compound & space group & system & method & remark & Bader charge of the K atom in charge state -1 [e] \\
\hline
cubic boron arsenide & - & K_i & r²SCAN & this charge state isn't settled & 0.59 \\
InAl3P4 & P-43m & interstitial K, an ordered alloy & r²SCAN & this charge state isn't settled & 0.72 \\